Computed values

A neutral Sn atom on Si's site in clean Si(001)-2×1, with its top layer of P (simulation cell of area 2.36 nm²) was studied in r²SCAN+rVV10, where its mean length of the Sn atom's bonds to the host (in the second atomic layer) equals 2.59 Å, its mean length of the Sn atom's bonds to the host (in the third atomic layer (between the dimer rows)) equals 2.58 Å, its mean length of the Sn atom's bonds to the host (in the fourth atomic layer (between the dimer rows)) equals 2.57 Å, its mean length of the Sn atom's bonds to the host (in the fourth atomic layer (under a dimer row)) equals 2.50 Å, its mean length of the Sn atom's bonds to the host (in the sixth atomic layer) equals 2.53 Å and its mean length of the Sn atom's bonds to the host (in the ninth atomic layer) equals 2.53 Å.